Calculated properties

Formula & Symmetry & Case & Method & Remark & Result \\
\hline
alpha-quartz SiO$_{2}$ & P3$_{2}$21, no. 154 & $\mathrm{C_{O}}$-$\mathrm{B_{Si}}$ complex, charge 0, spin 1/2, about C1 symmetry, nucleus: O with 1 B at 1.35 Å and 1 Si at 1.61 Å, 2.46 Å from the atom with the most spin & DD-PBE0 on HSE06 geometries & - & isotropic hyperfine interaction with the oxygen-17 nucleus -21.5 MHz; b(¹⁷O) in A∥ = a + 2b -2.12 MHz; ¹⁷O nuclear quadrupole coupling e²Qq/h -5.43 MHz; Voronoi spin population of the atom 0.015 electrons \\
one Ni adatom on free-standing monolayer 1H-MoS$_{2}$ with a 21.8° pentagon-heptagon tilt boundary containing Mo-Mo bonds & - & - & HSE06+rVV10 on r²SCAN+rVV10 geometries & not checked against measurements; assumes that the spin changes freely; leaving the opening costs more & E$_{b}$ for penetration through the sheet, from the landing site 0.81 eV \\
gas-phase reaction CHF$_{2}$CF$_{2}$CHF$_{2}$⁻ (weakly bound complex) → CHF$_{2}$CF$_{2}$⁻ + CHF$_{2}$ & - & parent molecule: 1,1,2,2,3,3-hexafluoropropane & ωB97M-V//ωB97X-D3(BJ) & not checked against measurements; the ion is at best metastable & ΔE of dissociation at 0 K 2.24 eV \\
GeO$_{2}$/Ge(110) stack & - & Ge atom (bonded to 4 O at 1.73 to 1.74 Å; 5.4 Å into the amorphous GeO2 from the interface) in a stack & PBEsol ΔSCF on HSE06 geometries & atoms' shifts narrowly missed their lab check; one small model of the interface; includes this model's interface dipole & Ge 2p binding energy shift relative to the average inside the Ge layer 2.12 eV; initial-state component of the Ge 2p chemical shift from the mean peak position inside the germanium 0.19 eV; final-state contribution to the Ge 2p core-level shift relative to the mean line inside the germanium 1.93 eV \\
amorphous indium-gallium oxide (3:1 In:Ga) & - & In atom (bonded to 5 O; 2.80 Å from the defect) at interstitial H (charge -1; as a hydroxyl; nearest metals In at 2.6 Å, Ga at 2.6 Å, In at 2.8 Å, In at 2.8 Å and In at 3.1 Å) & HSE06 on r²SCAN geometries & such values missed their lab check, which had only other elements; a learned potential made the glass; it may ionize in a larger cell; metals trap two of the electrons, and in HSE06 such forms are almost never as stable as charge +1; includes a lasting rearrangement of the glass & ¹¹⁵In quadrupolar coupling constant C_Q -64 MHz \\
gas-phase reaction CS$_{2}$⁻ → CS⁻ + S & - & - & ωB97M-V//ωB97X-D3(BJ) & not checked against measurements & ΔE of dissociation at 0 K 4.95 eV \\
adsorbate-free (111) surface of CoSi$_{2}$ with Si/Co/Si as its top three atomic layers & - & Cl atom (bonded to Si and Co of the surface) of reacted MoCl5 (split into Cl3Mo (on Co and Si), Cl (on Co and Si) and Cl (on Si)), adsorbed at an areal density of 0.91/nm² & RPBE ΔSCF on r²SCAN+rVV10 geometries & its lab check passed, but had no case like this; other products may be lower & binding energy E$_{b}$ of the chlorine 2p3/2 level with respect to the Fermi energy after calibration to one experimental line 198.78 eV \\
Al(111) substrate with a pseudomorphic Nb coating & - & - & r²SCAN+rVV10 & - & lower in-plane principal strain of the pseudomorphic layer, reference its own bcc (110) (tensile +) -14.4 %; major principal misfit strain vs its own bcc (110) (positive = tensile) 4.9 %; ε$_{xx}$ = ε$_{yy}$ relative to fcc (111) at equal atomic volume (positive = tension) -3.9 % \\
outward hydrogen transport at the (110)-oriented niobium surface & - & H_sub → H_ads at 1.6 atoms nm⁻², minimum-energy sites, subsurface site taken within the first 2.15 Å & BEEF-vdW on rescaled rev-vdW-DF2 geometries & - & overall activation barrier E$_{a}$ (not ZPE-corrected) 0.21 eV \\
second intermediate in the aqueous cleavage of the Ge-O bond of GeH(GeH3)2-OH (a cluster model of germanium) by F⁻ & - & 3 further explicit waters, etchant at 1 mol/L, associative path; at this point: adduct & B3LYP-D4/C-PCM & - & Ge–O distance to the leaving group 2.373 angstrom; interatomic distance between Ge and F in the new bond 1.912 angstrom; entering group–reaction centre–leaving group bond angle 176 deg \\
S at the symmetric tilt GB in hcp Ru with boundary plane (10$\bar{1}$2) and tilt axis [1$\bar{2}$10] & - & solute concentration per unit boundary area: 1.46 nm⁻² & r2SCAN & this method missed its lab check & impurity segregation energy at its preferred segregation site, relative to its preferred site in bulk ruthenium (negative if bound) -1.46 eV \\
Cl adatom on freestanding monolayer 1T-ZrS$_{2}$ & - & - & dielectric-dependent range-separated hybrid r²SCAN & such values missed their lab check & transition level (-/+) above E$_{v}$ 1.27 eV; transition level (-/+) below E$_{c}$ 1.58 eV; absolute (+1/-1) transition level (vacuum level = 0) -6.23 eV \\
mono-F-terminated Si(111), one F per top-layer Si & - & etch step (*Si)SiF3 → *SiF + SiF2(g) (SiF2 leaving; once the site has reacted with 2 F2), periodic surface cell, 1.15 nm² in area & rev-vdW-DF2//r²SCAN+rVV10 & not checked against measurements; an adsorbed atom starts beneath the surface & ΔE$_{r}$ for forming the adsorbed products, before they desorb 1.19 eV \\
amorphous Si3N4 with 4.3 NH2 and 4.3 NH per nm² & - & (cyclopentadienyl)trimethoxohafnium adsorbed on a full inhibitor layer of acetylacetone (enol) (bound by Hacac + NH2* → C5H7O2* + NH3; 3.4 per nm²), less one molecule per cell,, 1.16 nm² cell & ωB97M-V//r²SCAN+rVV10 & not checked against measurements; one patch of a glass that a learned potential made; the slab has a lower form & E$_{ads}$ of the molecule (negative = bound) -0.84 eV \\
α-PbO2-type TiO2 & - & stress-free, space group Pbcn & r²SCAN+rVV10 & not checked against measurements; the α-PbO2-type cell's phonons weren't tested & shortest unit-cell edge 4.533 angstrom; length of the intermediate cell axis 4.885 angstrom; largest unit cell length 5.498 angstrom; unit-cell volume per formula unit (V/Z) 30.44 Å3; maximum atomic displacement from ideal positions 0.03 angstrom \\
amorphous 1:1:2 indium-gallium-zinc oxide & - & O atom (bonded to 2 In and 1 Ga; to 2 In, 1 Ga and 1 Zn without the defect; 2.78 Å from the defect) at an O vacancy holding one H (charge +1; as H on metal; the missing O was bonded to 1 In, 1 Ga and 2 Zn; nearest metals Zn at 2.0 Å, Zn at 2.0 Å, In at 2.2 Å, Ga at 2.5 Å and Zn at 3.4 Å) & LAK on r²SCAN geometries & such values missed their lab check; a learned potential made the glass & ¹⁷O C_Q 3.41 MHz \\